DFT results

wet-chemical oxidation of the Ge–Ge bond in the germanium model GeF₃-GeH₃ with aqueous H₂O₂ as the oxidant, microsolvated by 3 additional H2O, c(etchant) = 1 mol/L, oxidation in multiple steps by ωB97M-V/SMD//B3LYP-D4 (remark: this method missed its lab check) → electronic energy of the product complex relative to the isolated reactants -434.7 kJ mol⁻¹
the aqueous cleavage of the Ge-Si bond of Ge(SiH3)(OH)2-SiH3 (a cluster model of SiGe) by water (helped by ethylenediamine), 3 further explicit waters, etchant at 1 mol/L, associative path by ωB97M-V/SMD//B3LYP-D4 (remark: this method missed its lab check) → electronic energy of the product complex relative to the isolated reactants -66.8 kJ mol⁻¹